compound, space group, theory, result
half-Heusler ScNiBi, -, the RPA on a second structure type (on r2SCAN's orbitals), relative energy of the ZrBeSi-type form by the RPA 271 meV per atom
CoScTe, F-43m, the RPA on a second structure type (on r2SCAN's orbitals), relative energy of the ZrBeSi-type form by the RPA 277 meV per atom; absolute RPA energy difference from the ZrBeSi-type form 277 meV per atom